Simulation summary

r2SCAN+rVV10 predicts that tetragonal Cd$_{14}$TiSe$_{16}$ (space group P-42m) has a ΔH$_f$ of -0.8 eV/atom.
r2SCAN+rVV10 gives orthorhombic GeS (space group Pnma) a ΔH$_f$ of -0.3 eV/atom. When it is measured, the formation enthalpy is -69 kJ/mol, or -0.358 eV/atom (orthorhombic).
DFT (r2SCAN) predicts that hexagonal FeCo$_5$Ge$_3$ (space group P6$_3$/mcm) has a ΔH$_f$ of 0.0 eV/atom.
DFT (r2SCAN) predicts that orthorhombic SrAu$_2$SnS$_4$ (space group C222$_1$) has a ΔH$_f$ of -0.8 eV/atom.
r2SCANh gives orthorhombic Rb$_5$Ti$_3$ON$_5$ (space group Ima2) a ΔH$_f$ of -1.2 eV/atom.
DFT (r2SCAN) gives cubic PbO (plumbous oxide) (space group P-43m) a ΔH$_f$ of -1.2 eV/atom. Measurements on PbO (litharge, P4/nmm) find a formation enthalpy of -219.4 kJ/mol (298.15 K).
r2SCAN+rVV10 gives tetragonal Ta$_8$Nb$_8$InSe$_7$ (space group P4mm) a ΔH$_f$ of -0.5 eV/atom.
r2SCANh gives monoclinic HgIn$_{16}$Ge$_7$S$_{32}$ (space group C2/m) a ΔH$_f$ of -0.6 eV/atom.
DFT (r2SCAN) predicts that orthorhombic KNb$_2$O$_5$ (space group Cmcm) has a ΔH$_f$ of -2.7 eV/atom.
r2SCAN+U predicts that triclinic TiV$_{19}$O$_{20}$ (space group P-1) has a ΔH$_f$ of -2.1 eV/atom.
DFT (r2SCAN) gives orthorhombic Ti$_4$VC$_2$N$_3$ (space group Immm) a ΔH$_f$ of -1.5 eV/atom.
DFT (r2SCAN) gives monoclinic ScTa$_3$N$_6$ (space group C2/m) a ΔH$_f$ of -1.4 eV/atom.